At the r²SCAN ΔSCF on r²SCAN+rVV10 geometries level, a surface Ta atom (bonded to 10 Ta, and to 2 C of the adsorbate; 0.1 Å above the adsorbate-free surface's top heavy atom) beside reacted GaMe3 (split into CH3Ga (on Ta) and 2 × CH3 (on Ta)) on adsorbate-free Ta(110) (coverage 0.81 per nm²) (remark: its lab check passed, but had no case like this; other products may be lower) shows a binding energy of the Ta 4f7/2 photoemission line (zero at the Fermi level, calibrated using one measured line) of 22.13 eV, an EB(Ta 4f7/2) − EB(substrate Ta 4f7/2) of 0.57 eV, an initial-state term of ΔEB(Ta 4f7/2) relative to the substrate line of 0.64 eV and a relaxation contribution to the Ta 4f7/2 chemical shift with respect to the substrate peak of -0.07 eV.
According to r²SCAN ΔSCF on r²SCAN+rVV10 geometries, a surface Ta atom (bonded to H and 3 N, and to O and C of the adsorbate; level with the adsorbate-free surface's top heavy atom) beside reacted acetic acid (split into C2H3O (on Ta), O (on Ta) and H (on Ta)) on bare θ-TaN(0001), ending in Ta (coverage 1.12 per nm²) (remark: its lab check passed, but had no case like this; the surface is metastable, as it has a lower form; its calibration, in a metal, may not carry over; other products may be lower) has a binding energy of the Ta 4f7/2 photoemission line (zero at the Fermi level, calibrated using one measured line) of 23.04 eV.